With HSE06 on r2SCAN+rVV10 geometries, we obtain for polar o-Hf₀.₅Zr₀.₅O₂ with 12.5% of the cations replaced by Al and 3.12% of the O sites left vacant as compensation (in-plane lattice fixed to the polar phase's (111) plane at 0% biaxial strain, most stable orientation of this phase, one Hf₁₄Zr₁₄Al₄O₆₂ special quasirandom structure) (remark: not checked against measurements; the best-oriented polar phase is strongly distorted) a calculated band gap (counting any defect levels) of 4.9 eV.